Calculated properties

| Compound | Symmetry | Case | Theory | Result |
|---|---|---|---|---|
| Cl₃Cs₂GeI₃ | R3m | -0.75% uniaxial strain parallel to [0001] | PBE | E(ε) − E(0) 0.094 meV atom⁻¹; σ (uniaxial, tension positive) -0.090 GPa |
| CdHgSTe | P3m1 | +0.5% uniaxial strain parallel to [0001] | PBE+D3(BJ) | E(ε) − E(0) 0.132 meV atom⁻¹; σ (uniaxial, tension positive) 0.292 GPa |
| CuLi₂NaO₂ | I4mm | (001)-plane biaxial strain: +3%, cell clamped out of plane | PBEsol | E(ε) − E(0) 6.600 meV atom⁻¹; half-trace of the in-plane stress tensor (compression negative) 3.260 GPa |
| WMoS3Te | Imm2 | -0.75% biaxial strain in the (010) plane | MACE-MPA-0+D3(BJ) (machine-learned potential) | E(ε) − E(0) 1.775 meV atom⁻¹; half-trace of the in-plane stress tensor (compression negative) -1.972 GPa |
| SSeW | P3̄m1 | +2.4% strain along the [11̄00] axis, no transverse cell relaxation | GFN1-xTB (tight binding) | E(ε) − E(0) 5.852 meV atom⁻¹; σ (uniaxial, tension positive) 4.223 GPa |
| GeHfO₈TiZr | I4̄ | +1.5% strain along the [001] axis, no transverse cell relaxation | PET-MAD-S 1.6 (machine-learned potential) | E(ε) − E(0) 2.502 meV atom⁻¹; σ (uniaxial, tension positive) 4.813 GPa |
| beta-lithium sulfate | P2₁/c | -3% uniaxial strain parallel to [010] | PBE | E(ε) − E(0) 2.245 meV atom⁻¹; σ (uniaxial, tension positive) -1.708 GPa |
| CoGa₃ | P4₂/mnm | -1% uniaxial strain parallel to [001] | PBEsol | E(ε) − E(0) 0.717 meV atom⁻¹; σ (uniaxial, tension positive) -1.213 GPa |